Within GGA-PBE, hexagonal La2AlAs3 [P-6m2] is found to have a density of states N(E) averaged over approximately E_F ± 0.2 eV of 0.434 states/eV per atom.

Ca3In [Fm-3m] (+2% biaxial strain in the (001) plane, other dimensions held) was studied in WC, where its density of states N(E) averaged over approximately E_F ± 0.2 eV equals 0.669 states/eV per atom, its mean carrier speed at the Fermi energy equals 4.263 10⁵ m/s, its energy difference ΔE with respect to the unstrained lattice equals 4.663 meV/atom and its average in-plane stress (tensile positive) equals 1.127 GPa.

hexagonal TaNb4N5 [P-6m2] was studied in DFT-LDA, where its density of states N(E) averaged over approximately E_F ± 0.2 eV equals 0.104 states/eV per atom.

monoclinic RhNiAl2 [C2/m] was studied in GGA-PBEsol, where its density of states N(E) averaged over approximately E_F ± 0.2 eV equals 0.583 states/eV per atom, its mean carrier speed at the Fermi energy equals 4.296 10⁵ m/s, its shear modulus (VRH average) equals 65.05 GPa, its Young's modulus E in the Hill approximation equals 173.2 GPa, its Poisson's ratio (Voigt–Reuss–Hill average) equals 0.331 and its v_L (polycrystal) equals 6.124 km/s.